Compound  System  Functional  Remark  Mean ICOHP for H-As pairs where the added H binds to 1 As [eV]  Mean BO(H–As) by ICOBI, added H bonded to 1 As
initially clean GaAs(110) with 4.4 adsorbed HCl molecules per nm²  lateral cell area of 1.35 nm²  r²SCAN+rVV10  from a provisional projection  -6.14  0.93